## CuCo2Ni (space group Pmm2)
PBEsol results
N(E) within ~0.2 eV of EF: 1.099 states/eV per atom
mean Fermi velocity ⟨vF⟩: 2.528 10⁵ m/s
degree of spin polarisation around EF: -68.97 %
largest on-site spin moment: 1.776 μ_B

## InScPI (space group P4mm, No. 99), under 1.5 GPa pressure
LDA (VWN) results
N(E) within ~0.2 eV of EF: 0.130 states/eV per atom

## TiMoSi (space group P3m1, No. 156)
TPSS results
N(E) within ~0.2 eV of EF: 0.637 states/eV per atom
mean Fermi velocity ⟨vF⟩: 2.894 10⁵ m/s

## CaGe2 (space group P63mc)
MS2 results
N(E) within ~0.2 eV of EF: 0.103 states/eV per atom

## HfZrNb4 (space group F-43m)
r2SCAN results
N(E) within ~0.2 eV of EF: 1.692 states/eV per atom

## TaMoSe3Te (space group P3m1, No. 156), [1-100] axis strained uniaxially by -1.5%
LDA (VWN) results
N(E) within ~0.2 eV of EF: 0.632 states/eV per atom

## AuAlTe2 (space group P-3m1, No. 164)
r2SCAN results
N(E) within ~0.2 eV of EF: 0.326 states/eV per atom
mean Fermi velocity ⟨vF⟩: 6.193 10⁵ m/s

## PdGe (space group P63/mmc, No. 194)
MS2 results
N(E) within ~0.2 eV of EF: 0.512 states/eV per atom

## TiVO4 (space group Cmmm, No. 65), [001] axis strained uniaxially by +4.5%
optB88-vdW results
N(E) within ~0.2 eV of EF: 0.627 states/eV per atom
degree of spin polarisation around EF: 99.97 %
largest on-site spin moment: 0.975 μ_B

## HfTa2C3 (space group I4/mmm, No. 139), [100] axis strained uniaxially by +0.8%
r2SCAN results
N(E) within ~0.2 eV of EF: 0.272 states/eV per atom

## BaCaNb2O6 (space group P4/mmm), at 10 GPa
PBEsol results
N(E) within ~0.2 eV of EF: 0.231 states/eV per atom

## ZrTi3NbN5 (space group I4mm), +1.5% biaxial strain in the (001) plane
PW91 results
N(E) within ~0.2 eV of EF: 0.446 states/eV per atom